LaFe2C2 (I4/mmm), +4.5% biaxial strain in the (001) plane / revTPSS / mean density of states in a window of roughly ±0.2 eV centred on E_F: 0.533 states/eV per atom
Mn2GaSi (P4/mmm) / HSE06 hybrid DFT (remark: doubtful) / ΔH_f: 0.00 eV/atom
CrSnO₂ (No. 194), (112̄0) biaxial strain, ε = +1.5% / r2SCAN meta-GGA / atomic volume: 13.5 Å3/atom
AgCuHgGeTe4 (I-4) / PET-OMat-S (machine-learned potential) / bulk modulus K: 42 GPa